Formula  Theory  Remark  Binding energy of the free neutral atom to the sheet (positive if bound) [eV]
intralayer S interstitial in free-standing monolayer 2H-MoS<sub>2</sub>  rev-vdW-DF2  the same atoms are lower as another defect; not checked against measurements  -2.88
nitrogen adatom on free-standing single-layer 1T-SnS<sub>2</sub>  r2SCAN+rVV10  the same atoms are lower as another defect; not checked against measurements  2.11
single Ni atom adsorbed on suspended single-layer black phosphorus  r2SCAN+rVV10  not checked against measurements  3.96
fluorine adatom on free-standing single-layer 1T-ZrSe<sub>2</sub>  HSE06  depends on the cell's size; not checked against measurements  2.69
Ti adatom on free-standing monolayer h-BN  r2SCAN+rVV10  not checked against measurements  0.84
Cl adatom on free-standing monolayer 2H-WS<sub>2</sub>  HSE06  not checked against measurements  0.51
intralayer Mo interstitial in free-standing monolayer 2H-WSe<sub>2</sub>  rev-vdW-DF2  the same atoms are lower as another defect; not checked against measurements  1.65
intralayer B interstitial in free-standing monolayer 2H-MoSe<sub>2</sub>  HSE06  not checked against measurements  3.55
interstitial of Ni within the atomic layer of free-standing single-layer GaSe  HSE06  not checked against measurements  2.62
intralayer B interstitial in free-standing monolayer 2H-MoTe<sub>2</sub>  r2SCAN+rVV10  not checked against measurements  4.87
F/β-antimonene (adatom on a free-standing monolayer)  HSE06  not checked against measurements  2.77
bismuth adatom on free-standing single-layer 1T-PtSe<sub>2</sub>  rev-vdW-DF2  depends on the cell's size; not checked against measurements  1.35
an adatom of Au on free-standing monolayer arsenene (buckled honeycomb)  r2SCAN+rVV10  not checked against measurements  1.75
single-atom Ti adsorbate on free-standing puckered SnS monolayer  HSE06  the same atoms are lower as another defect; depends on the cell's size; not checked against measurements  2.54
an adatom of Bi on free-standing monolayer 1T-PtS2  rev-vdW-DF2  depends on the cell's size; not checked against measurements  1.17
interstitial hafnium within the layer of free-standing single-layer 1T-HfS<sub>2</sub>  r2SCAN+rVV10  depends on the cell's size; a carrier spreads over the cell; the same atoms are lower as another defect; not checked against measurements  4.52